Calculations on LaLuO3 [Pnma] with DFT-r2SCAN yield a per-axis rms displacement of La atoms from equilibrium at 298 K of 0.078 angstrom, a per-axis rms displacement of Lu atoms from equilibrium at 298 K of 0.063 angstrom and a per-axis rms displacement of O atoms from equilibrium at 298 K of 0.094 angstrom.
Calculations on CdI2-type GeI2 [P-3m1] with r2SCAN+rVV10 yield a per-axis rms displacement of Ge atoms from equilibrium at 298 K of 0.162 angstrom and a per-axis rms displacement of I atoms from equilibrium at 298 K of 0.140 angstrom.
With r2SCAN+rVV10, we obtain for Ra2MgCl6 [P21/c] a per-axis rms displacement of Ra atoms from equilibrium at 298 K of 0.140 angstrom, a per-axis rms displacement of Mg atoms from equilibrium at 298 K of 0.119 angstrom and a per-axis rms displacement of Cl atoms from equilibrium at 298 K of 0.141 angstrom.
With DFT-r2SCAN, we obtain for Ni2P [P-62m] a per-axis rms displacement of Ni atoms from equilibrium at 298 K of 0.094 angstrom and a per-axis rms displacement of P atoms from equilibrium at 298 K of 0.074 angstrom.
Calculations on NiPdF6 [R-3] with r2SCAN+U yield a per-axis rms displacement of Ni atoms from equilibrium at 298 K of 0.078 angstrom, a per-axis rms displacement of Pd atoms from equilibrium at 298 K of 0.069 angstrom and a per-axis rms displacement of F atoms from equilibrium at 298 K of 0.101 angstrom.
Calculations on MoAl4 [Cm] with DFT-r2SCAN yield a per-axis rms displacement of Mo atoms from equilibrium at 298 K of 0.055 angstrom and a per-axis rms displacement of Al atoms from equilibrium at 298 K of 0.085 angstrom.
Calculations on Zn2VO(PO4)2 [I4cm] with r2SCAN+U yield a per-axis rms displacement of Zn atoms from equilibrium at 298 K of 0.102 angstrom, a per-axis rms displacement of V atoms from equilibrium at 298 K of 0.098 angstrom, a per-axis rms displacement of P atoms from equilibrium at 298 K of 0.086 angstrom and a per-axis rms displacement of O atoms from equilibrium at 298 K of 0.128 angstrom.
With DFT-r2SCAN, we obtain for HfFeRhAl [F-43m] a per-axis rms displacement of Hf atoms from equilibrium at 298 K of 0.054 angstrom, a per-axis rms displacement of Fe atoms from equilibrium at 298 K of 0.060 angstrom, a per-axis rms displacement of Rh atoms from equilibrium at 298 K of 0.055 angstrom and a per-axis rms displacement of Al atoms from equilibrium at 298 K of 0.067 angstrom.
Calculations on CsZn4P3 [P4/mmm] with DFT-r2SCAN yield a per-axis rms displacement of Cs atoms from equilibrium at 298 K of 0.140 angstrom, a per-axis rms displacement of Zn atoms from equilibrium at 298 K of 0.119 angstrom and a per-axis rms displacement of P atoms from equilibrium at 298 K of 0.099 angstrom.
With r2SCAN+rVV10, we obtain for Ba2Ca2BiPO [I4mm] a per-axis rms displacement of Ba atoms from equilibrium at 298 K of 0.111 angstrom, a per-axis rms displacement of Ca atoms from equilibrium at 298 K of 0.097 angstrom, a per-axis rms displacement of Bi atoms from equilibrium at 298 K of 0.092 angstrom, a per-axis rms displacement of P atoms from equilibrium at 298 K of 0.101 angstrom and a per-axis rms displacement of O atoms from equilibrium at 298 K of 0.098 angstrom.
Calculations on LiBa3IrO6 [C2/c] with DFT-r2SCAN yield a per-axis rms displacement of Li atoms from equilibrium at 298 K of 0.155 angstrom, a per-axis rms displacement of Ba atoms from equilibrium at 298 K of 0.084 angstrom, a per-axis rms displacement of Ir atoms from equilibrium at 298 K of 0.064 angstrom and a per-axis rms displacement of O atoms from equilibrium at 298 K of 0.096 angstrom.
With DFT-r2SCAN, we obtain for Dy3BeCrS7 [P63] a per-axis rms displacement of Dy atoms from equilibrium at 298 K of 0.088 angstrom, a per-axis rms displacement of Be atoms from equilibrium at 298 K of 0.094 angstrom, a per-axis rms displacement of Cr atoms from equilibrium at 298 K of 0.074 angstrom and a per-axis rms displacement of S atoms from equilibrium at 298 K of 0.085 angstrom.
Calculations on Rb2(NH3)2C2 [C2/m] with DFT-r2SCAN yield a per-axis rms displacement of Rb atoms from equilibrium at 298 K of 0.174 angstrom, a per-axis rms displacement of C atoms from equilibrium at 298 K of 0.178 angstrom, a per-axis rms displacement of N atoms from equilibrium at 298 K of 0.178 angstrom and a per-axis rms displacement of H atoms from equilibrium at 298 K of 0.210 angstrom.
Calculations on ε-Lu2S3 with DFT-r2SCAN yield a per-axis rms displacement of Lu atoms from equilibrium at 298 K of 0.086 angstrom and a per-axis rms displacement of S atoms from equilibrium at 298 K of 0.093 angstrom.
With r2SCAN+rVV10, we obtain for Sr2VS4 [Pnn2] a per-axis rms displacement of Sr atoms from equilibrium at 298 K of 0.141 angstrom, a per-axis rms displacement of V atoms from equilibrium at 298 K of 0.102 angstrom and a per-axis rms displacement of S atoms from equilibrium at 298 K of 0.123 angstrom.
With r2SCAN+U, we obtain for FeGaTeO6 [P-31c] a per-axis rms displacement of Fe atoms from equilibrium at 298 K of 0.065 angstrom, a per-axis rms displacement of Ga atoms from equilibrium at 298 K of 0.063 angstrom, a per-axis rms displacement of Te atoms from equilibrium at 298 K of 0.050 angstrom and a per-axis rms displacement of O atoms from equilibrium at 298 K of 0.068 angstrom.
With DFT-r2SCAN, we obtain for Ba2MgMoO6 [Fm-3m] a per-axis rms displacement of Ba atoms from equilibrium at 298 K of 0.075 angstrom, a per-axis rms displacement of Mg atoms from equilibrium at 298 K of 0.072 angstrom, a per-axis rms displacement of Mo atoms from equilibrium at 298 K of 0.055 angstrom and a per-axis rms displacement of O atoms from equilibrium at 298 K of 0.081 angstrom.
With DFT-r2SCAN, we obtain for Pb2OF2 [P42/nmc] a per-axis rms displacement of Pb atoms from equilibrium at 298 K of 0.107 angstrom, a per-axis rms displacement of O atoms from equilibrium at 298 K of 0.111 angstrom and a per-axis rms displacement of F atoms from equilibrium at 298 K of 0.153 angstrom.
With DFT-r2SCAN, we obtain for RhPTe [Pbca] a per-axis rms displacement of Rh atoms from equilibrium at 298 K of 0.057 angstrom, a per-axis rms displacement of P atoms from equilibrium at 298 K of 0.064 angstrom and a per-axis rms displacement of Te atoms from equilibrium at 298 K of 0.061 angstrom.
Calculations on NaBeSb [P63/mmc] with DFT-r2SCAN yield a per-axis rms displacement of Na atoms from equilibrium at 298 K of 0.155 angstrom, a per-axis rms displacement of Be atoms from equilibrium at 298 K of 0.114 angstrom and a per-axis rms displacement of Sb atoms from equilibrium at 298 K of 0.105 angstrom.
Calculations on RbSm2Ag3Se5 [Cmcm] with r2SCAN+rVV10 yield a per-axis rms displacement of Rb atoms from equilibrium at 298 K of 0.146 angstrom, a per-axis rms displacement of Ag atoms from equilibrium at 298 K of 0.135 angstrom, a per-axis rms displacement of Sm atoms from equilibrium at 298 K of 0.098 angstrom and a per-axis rms displacement of Se atoms from equilibrium at 298 K of 0.102 angstrom.
With DFT-r2SCAN, we obtain for YAlTeO6 [P-31c] a per-axis rms displacement of Y atoms from equilibrium at 298 K of 0.067 angstrom, a per-axis rms displacement of Al atoms from equilibrium at 298 K of 0.063 angstrom, a per-axis rms displacement of Te atoms from equilibrium at 298 K of 0.053 angstrom and a per-axis rms displacement of O atoms from equilibrium at 298 K of 0.073 angstrom.
With r2SCAN+U, we obtain for MgMn2O4 [Imma] a per-axis rms displacement of Mg atoms from equilibrium at 298 K of 0.071 angstrom, a per-axis rms displacement of Mn atoms from equilibrium at 298 K of 0.066 angstrom and a per-axis rms displacement of O atoms from equilibrium at 298 K of 0.072 angstrom.
Calculations on ScTe [P63/mmc] with DFT-r2SCAN yield a per-axis rms displacement of Sc atoms from equilibrium at 298 K of 0.108 angstrom and a per-axis rms displacement of Te atoms from equilibrium at 298 K of 0.091 angstrom.